Formula, System, Functional, Remark, Result
the aqueous cleavage of the Ga-N bond of Ga(OH)F(H2O)-NHGa(OH)2(H2O) (a cluster model of GaN) by acid hydrolysis with H3O⁺, "3 further explicit waters, etchant at 1 mol/L, hydrolysis", ωB97M-V/C-PCM//B3LYP-D4, "this method missed its lab check; the metal has fewer neighbors than in many solids, so may react far more easily than its film; the metal may hold too few waters; ωB97M-V's barriers on metals are below measured ones; forms with a further bridge, which can be much lower, were left out", "Gibbs energy barrier at 25 °C (largest rise from the reactants or any minimum reached first) 64.2 kJ/mol; log10 of the Eyring rate per bond in s⁻¹ (25 °C, 1 mol/L of etchant) 1.6"
2-atom Mg cluster on TiN(111) capped by 1 ML F occupying the N sites of the following layer, "minimum-energy configuration found, non-reacted with the surface", r2SCAN+rVV10, this method missed its lab check; an idealized termination, binding energy per atom against isolated adatoms (positive if bound) 0.32 eV; energy to detach one atom as an isolated adatom 0.64 eV; energy per atom relative to the bulk metal 1.37 eV; binding energy per atom against free atoms (positive if bound) 0.45 eV